Simulation summary

* CeO2 (Fm-3m), (110) cleavage, cubic fluorite lattice, fracture between atomic layers initially separated by 1.92 Å, both terminating layers containing cerium and oxygen: r²SCAN (remark: not checked against measurements) rigid work of separation (both faces together, unrelaxed) 2.98 J/m², peak traction (in rigid separation) 20.3 GPa, opening at the peak traction 0.52 Å, rigid work of separation per broken bond 0.49 eV
* CaF2 (Fm-3m), (100) cleavage, fluorite structure, the atoms of one plane divided between the two faces, both surfaces F-terminated: PBEsol on rescaled r²SCAN geometries (remark: not checked against measurements; this cut was chosen for its relaxed work, and a flat one may break fewer bonds) rigid work of separation (both faces together, unrelaxed) 2.47 J/m², peak traction (in rigid separation, estimated at r2SCAN's peak opening) 17.8 GPa
* AuSn (P63/mmc), cleavage on the (0001) plane, NiAs-type structure, cut between atomic planes 1.40 Å apart, with Sn outermost on one side and Au on the other: PBEsol on rescaled r²SCAN geometries (remark: not checked against measurements) rigid work of separation (both faces together, unrelaxed) 2.24 J/m², peak traction (in rigid separation, estimated at r2SCAN's peak opening) 13.2 GPa
* TiGe2 (Fddd), (001) cleavage, C54 cell with b < a < c, bulk layer spacing d = 2.19 Å at the cleavage plane, two mixed Ti–Ge surfaces: PBEsol on rescaled r²SCAN geometries (remark: not checked against measurements) rigid work of separation (both faces together, unrelaxed) 3.64 J/m², peak traction (in rigid separation, estimated at r2SCAN's peak opening) 29.0 GPa